Within r2SCAN+rVV10 with HSE06 band edges, C49 ZrSi2 (001) deposited on trigonal BaMg2As2 (10-11) (remark: this method failed a lab check: a barrier's change between two metals on one substrate) is found to have an n-type Schottky barrier height of 0.94 eV and a p-type Schottky barrier height of 0.63 eV.

Within r2SCAN+rVV10, the Pt (001)–ZrO2 (−111) (baddeleyite structure) interface is found to have a film–substrate separation of 1.57 Å.

MoSi2 in contact with Si (001), with Se segregated at the interface was studied in r2SCAN with HSE06 band edges (remark: this method failed its lab check), where its n-type Schottky barrier height equals 0.52 eV and its p-type Schottky barrier height equals 0.60 eV.

ErAu in contact with β-Ga2O3 (-201) was studied in r2SCAN, where its energy per unit interface area equals -4.23 J/m^2.

Within r2SCAN+rVV10, CuAu-type NbIr (101) on a rhombohedral NaBiO3 (0001) substrate is found to have a minimum atom–atom distance between film and substrate of 2.05 Å and a dipole-induced potential shift at the interface of 0.75 eV.

Pm-3m TbZn(100) on Pc Ag2ZnSiO4(010) was studied in r2SCAN+rVV10, where its minimum atom–atom distance between film and substrate equals 2.06 Å and its dipole-induced potential shift at the interface equals -1.73 eV.

Within r2SCAN, the interface between a-Si0.6Hf0.4O2 and SiGe (remark: a learned potential made the glass; this method failed its lab check) is found to have a ρ (insulator) of 4.301 g/cm3 and a high-frequency dielectric constant of the insulator of 2.578.

the t-ZrO2 (001)/tetragonal Cu2ZnGeS4 (001) interface was studied in r2SCAN+rVV10 with HSE06 band edges, where its valence band lineup (ZrO2 measured from Cu2ZnGeS4) equals -3.36 eV and its conduction band lineup (ZrO2 measured from Cu2ZnGeS4) equals 0.68 eV.

P4/mmm TiAl(110) on Fm-3m VH2(110) was studied in r2SCAN+rVV10, where its interfacial work of separation equals 3.03 J/m^2, its minimum atom–atom distance between film and substrate equals 1.99 Å and its contact potential difference equals 0.23 eV.

Within r2SCAN+rVV10, tetragonal ZnSnP2 (100) on a tetragonal AlInP2 (001) [zincblende (100)] substrate, lattice match 3 is found to have an interfacial work of separation of 2.27 J/m^2, a d_min across the interface of 2.36 Å and a dipole-induced energy shift at the interface of -0.20 eV.

Within r2SCAN+rVV10, B1 MgO (100) on a hexagonal Co (0001) substrate (remark: this method missed its lab check) is found to have a film's static dielectric constant along the surface normal of 9.81.

the interface between a-La0.6Ca0.4O1.3 and Ge was studied in dielectric-dependent PBE0 (remark: a learned potential made the glass; this method failed its lab check), where its computed dielectric film band gap (Eg) equals 4.983 eV.

orthorhombic Zr3AlN (010) on a cubic Ir (110) substrate was studied in r2SCAN+rVV10, where its interfacial work of separation equals 6.07 J/m^2, its minimum atom–atom distance between film and substrate equals 2.32 Å and its contact potential difference equals -0.80 eV.

Within r2SCAN+rVV10, B2 NdZn (110) on a chalcopyrite CuAlTe2 (110) substrate is found to have a minimum atom–atom distance between film and substrate of 2.41 Å and a dipole-induced potential shift at the interface of -0.80 eV.

HfSi2 in contact with H-terminated diamond (001) was studied in r2SCAN with HSE06 band edges (remark: this method failed its lab check), where its n-type Schottky barrier height equals 4.97 eV and its p-type Schottky barrier height equals 0.32 eV.

Within r2SCAN+rVV10, rutile-type IrO2 (100) on an orthorhombic ZrGeTe4 (010) substrate is found to have a minimum atom–atom distance between film and substrate of 2.08 Å and a dipole-induced potential shift at the interface of 1.58 eV.

the NiAl (110)–MgAl2O4 (001) (spinel type) interface was studied in r2SCAN+rVV10, where its film–substrate separation equals 2.63 Å.

Within r2SCAN, InP3 in contact with 4H-SiC (000-1) is found to have an energy per unit interface area of 1.58 J/m^2.

C_Ge at the TiGe2(010)/Ge(001) interface (1.24 x 10^14 cm^-2) was studied in r2SCAN (remark: another sort of site lies lower; the contact is strongly strained; an idealized interface; this method failed its lab check), where its segregation energy from bulk Ge equals -1.73 eV, its segregation energy from bulk TiGe2 equals -2.60 eV and its dopant energy difference (TiGe2 interior minus Ge interior) equals 0.87 eV.

tetragonal NbAs (101) deposited on monoclinic NdPO4 (010) was studied in r2SCAN+rVV10 with HSE06 band edges (remark: this method failed a lab check: a barrier's change between two metals on one substrate; 4f levels left out), where its n-type Schottky barrier height equals 3.21 eV and its p-type Schottky barrier height equals 4.31 eV.

the Ba0.5Ca0.5Sn0.5Ge0.5O3/SrSn0.25Ti0.75O3 interface, pseudomorphic on NdGaO3(001) was studied in a dielectric-dependent hybrid + spin-orbit coupling, where its valence band lineup (Ba0.5Ca0.5Sn0.5Ge0.5O3 measured from SrSn0.25Ti0.75O3) equals -0.311 eV, its computed energy gap of Ba0.5Ca0.5Sn0.5Ge0.5O3 equals 3.724 eV and its computed energy gap of SrSn0.25Ti0.75O3 equals 3.898 eV.

Within r2SCAN+rVV10, monoclinic Cu6Sn5 (001) on a cubic SrPd2 (100) substrate is found to have an interfacial work of separation of 2.43 J/m^2, a minimum atom–atom distance between film and substrate of 2.46 Å and a contact potential difference of 0.69 eV.

tetragonal AlInAs2 (112) [zincblende (110)] on a cubic MgAl2O4 (110) substrate was studied in r2SCAN+rVV10, where its interfacial work of separation equals 1.39 J/m^2, its minimum atom–atom distance between film and substrate equals 1.80 Å and its dipole-induced potential shift at the interface equals 1.11 eV.

H interstitial at the Ti5Si3(0001)/Si0.5Ge0.5(111) interface (1.88 x 10^14 cm^-2) was studied in HSE06 (remark: an idealized interface; the same calculation in r2SCAN failed its lab check), where its Schottky barrier height for electrons equals 0.56 eV and its p-type SBH equals 0.36 eV.